Calculated properties

* YCuGa (C2/m, #12): r2SCAN plasma frequency 4.06 eV, root-mean-square Fermi velocity 5.05 ×10⁵ m/s, product of electrical resistivity ρ and carrier mean free path λ 16.5 ×10⁻¹⁶ Ω m², smallest principal plasma frequency 3.35 eV, maximum plasma energy ħω_p 4.56 eV, ρλ along the most favorable axis 13.8 ×10⁻¹⁶ Ω m²
* Rb₄Mn₃SnCl₁₂ (Im3̄m, #229): r²SCAN+U+rVV10 Sn 5p PDOS per atom integrated over occupied states 1.4, Cl 3p PDOS per atom integrated over occupied states 5.7, Cl 3p-band center vs. VBM (occupied states) -3.12 eV
* Mg₂BiSe (R3̄m, #166): r2SCAN minimum Mg–Se interatomic distance 2.74 Å, minimum Mg–Bi interatomic distance 3.05 Å
* LiSr₂Pt₄Si₃ (P4̄m2, #115): r2SCAN minimum Pt–Si interatomic distance 2.44 Å, minimum Li–Pt interatomic distance 2.51 Å, minimum Sr–Pt interatomic distance 3.23 Å
* Rb₂UI₄F₂ (C2/m, #12): r²SCAN+U minimum U–F interatomic distance 2.04 Å, minimum U–I interatomic distance 3.11 Å, minimum Rb–I interatomic distance 3.78 Å
* TaMnAl (Imma, #74): r2SCAN average net Bader charge per Ta atom 0.36 e, average net Bader charge per Mn atom -1.27 e, average net Bader charge per Al atom 0.91 e
* SrC2 (C2/m): HSE06 theoretical band gap Eg 3.7 eV
* CrRu₄Al₃ (P4/mmm, #123): r2SCAN largest spin magnetic moment in an atom-centered sphere 1.95 μB
* delafossite AgCrO2 (R-3m): r²SCAN+U band gap pressure coefficient 9.5 meV/GPa, theoretical band gap volume deformation potential -1.50 eV, theoretical aV (lowest direct gap) 0.13 eV, d ln μ/d ln V of the magnetic moment μ 0.28, bulk modulus B 158 GPa
* Fe₄Co (Fmmm, #69): r2SCAN reflectivity for light of wavelength 450 nm 52 %, reflectivity for light of wavelength 550 nm 53 %, reflectivity for light of wavelength 633 nm 56 %, reflectivity for light of wavelength 650 nm 56 %
* Ag5Cu3HP4O16 (C2/c): r²SCAN+U theoretical smallest direct gap 1.39 eV
* Ba2Pd4AgBi3 (P-4m2): r²SCAN+rVV10 plasma frequency 3.70 eV, root-mean-square Fermi velocity 5.25 ×10⁵ m/s, product of electrical resistivity ρ and carrier mean free path λ 20.0 ×10⁻¹⁶ Ω m², smallest principal plasma frequency 2.49 eV, maximum plasma energy ħω_p 4.17 eV, ρλ along the most favorable axis 15.8 ×10⁻¹⁶ Ω m²
* NiPdPtZn (I4̄m2, #119): r2SCAN interband contribution to ε2 at 3 eV 12, interband contribution to ε2 at 5 eV 5.6
* VMn2Co (P4/mmm): r2SCAN average net Bader charge per V atom 0.59 e, average net Bader charge per Mn atom -0.04 e, average net Bader charge per Co atom -0.52 e
* Ca3Ni6Si2 (Im-3m): r2SCAN Ni 3d PDOS per atom integrated over occupied states 9.0, nickel 3d band centre (filled states only, Fermi level at zero) -1.88 eV, Si 3p PDOS per atom integrated over occupied states 3.4, silicon 3p band centre (filled states only, Fermi level at zero) -3.78 eV
* Cs₅SiP₃ (Pnma, #62): r²SCAN+rVV10 shifted to the HSE06 gap refractive index in the long-wavelength limit 2.43, high-frequency dielectric constant 5.89, optical constant n at 589 nm 2.80, long-wavelength birefringence 0.341, birefringence Δn at 589 nm 0.626, absorption threshold for vertical transitions at α = 1 μm⁻¹ 1.81 eV